## cyclo-CH(CH₂CH₃)CH₂CH₂CH₂CH₂CH₂ adsorbed on Ru(0001)
optB88-vdW//rev-vdW-DF2 results
remark: the same calculation in rev-vdW-DF2 missed its lab check
chemisorption or physisorption energy (negative if bound): -1.04 eV
ΔE_f [CH₄(g)/H₂(g) reference]: 3.98 eV

## H₂S/Si(100)-(2×1)-H (one H bonded to each dimer atom), molecular adsorption, coverage 0.85 nm⁻²
rev-vdW-DF2//r2SCAN+rVV10 results
remark: not checked against measurements
E_slab+ads − E_slab − E_ads,free: -0.19 eV

## Si₀.₅Ge₀.₅(100) with OH on each dimer's Si and H on its Ge, on alternate sides of the row, with adsorbed TiCl₄, molecular adsorption, coverage 0.82 nm⁻²
RPA@PBEsol//r2SCAN+rVV10 results
remark: not checked against measurements; one random arrangement of the alloy
E_slab+ads − E_slab − E_ads,free: -0.75 eV

## SiMe3Cl adsorbed on fluorinated bixbyite Y2O3(111), with 3.1 bridging F per nm², molecular adsorption, coverage 0.52 nm⁻²
rev-vdW-DF2//r2SCAN+rVV10 results
remark: not checked against measurements; at best metastable, as a reacted form is lower in r2SCAN+rVV10
E_slab+ads − E_slab − E_ads,free: -0.82 eV

## HfI4 adsorbed on β-Si3N4(0001) with 6.0 NH2 and 6.0 NH per nm², coverage 0.67 per nm², intact
rev-vdW-DF2//r2SCAN+rVV10 results
remark: not checked against measurements
E_slab+ads − E_slab − E_ads,free: -0.98 eV

## SiH2Cl2 adsorbed on fluorinated rutile SnO2(110), with 4.7 terminal F and 4.7 bridging F per nm², coverage 0.78 per nm², intact
HSE06-D3//r2SCAN+rVV10 results
remark: not checked against measurements; depends on the slab's thickness; at best metastable, as a reacted form is lower in r2SCAN+rVV10
E_slab+ads − E_slab − E_ads,free: -0.42 eV

## Al(CH3CH(CH2)CH3)3 adsorbed on Al/Ni-terminated NiAl(110) precovered with 1.8 (Cp) per nm², 1.64 nm² cell
RPBE//rev-vdW-DF2 results
remark: the same calculation in rev-vdW-DF2 missed its lab check on clean surfaces; an adsorbed state may be short-lived
chemisorption or physisorption energy (negative if bound): 0.90 eV

## EtSH adsorbed on fluorinated monoclinic HfO2(-111), with 18.3 F per nm², molecular adsorption, coverage 0.76 nm⁻²
RPA+rSE@PBEsol//r2SCAN+rVV10 results
remark: not checked against measurements; the surface is metastable, as it has a lower form; a bond of the surface opens
E_slab+ads − E_slab − E_ads,free: -0.94 eV

## EtCOOH adsorbed on α-quartz SiO2(0001) with 9.7 geminal silanols per nm², molecular adsorption, coverage 0.70 nm⁻²
RPBE-D3//r2SCAN+rVV10 results
remark: the same calculation in r2SCAN+rVV10 missed its lab check
E_slab+ads − E_slab − E_ads,free: -0.55 eV

## adsorbed Si₂Cl₆ on Si/Ti-terminated Ti₅Si₃(0001)
r2SCAN+rVV10//rev-vdW-DF2 results
remark: the same calculation in rev-vdW-DF2 missed its lab check; run without spin, with rev-vdW-DF2's change with spin added; the program warned about an electronic state; some starts fell apart, so it may be short-lived
chemisorption or physisorption energy (negative if bound): -1.15 eV
formation energy taking HCl(g), SiH₄(g) and H₂(g) as reference states: -6.07 eV

## AlCpCl2 adsorbed on Al-terminated γ-TiAl(110)
rev-vdW-DF2 results
remark: this method missed its lab check
chemisorption or physisorption energy (negative if bound): -2.03 eV
formation energy ΔE_f with respect to solid aluminum and gaseous CH₄, HCl and H₂: 1.62 eV

## adsorption of H₂S on fluorinated wurtzite ZnO(0001) carrying 5.6 bridging F per square nanometre, molecular adsorption, coverage 0.92 nm⁻²
RPBE-D3//r2SCAN+rVV10 results
remark: not checked against measurements; the slab has an unscreened polarization field; at best metastable, as a reacted form is lower in r2SCAN+rVV10
E_slab+ads − E_slab − E_ads,free: -0.84 eV